Calculated properties

monoclinic Cd2ZnSe3 in Cc, monoclinic by DFT (r2SCAN) -> atomic volume 26.6 Å3/atom
cubic InTaF6 in Fm-3m, cubic by r²SCAN0 -> calculated smallest direct gap 5.694 eV
orthorhombic GaAl2PAs2 in Imm2, orthorhombic by MN12-SX -> calculated Eg 2.17 eV
rhombohedral Y2RuCo3 in R-3m, rhombohedral by hybrid DFT (HSE06) -> atomic volume 17.1 Å3/atom
hexagonal MnAl5 in P-62m, hexagonal, (0001) plane strained biaxially by +1% by PET-OMat-S (machine-learned potential) -> lowest q = 0 optical phonon frequency ν_opt (minus sign if imaginary) 129.4 cm^-1
SrBi2S6 in P-31m, -1% uniaxial strain along [1-100] by DFT (r2SCAN) -> calculated smallest direct gap 0.353 eV
Cu2HgSiSTe2Se in Cm by hybrid DFT (HSE06) -> calculated Eg 1.07 eV
tetragonal ZrTi2Ag in P4/mmm, tetragonal by EAM (force field) -> VRH shear modulus G 28.70 GPa, VRH Young's modulus 78.56 GPa, single-crystal elastic constant C11 132.4 GPa, single-crystal elastic constant C12 68.37 GPa, single-crystal elastic constant C13 96.81 GPa, single-crystal elastic constant C33 110.4 GPa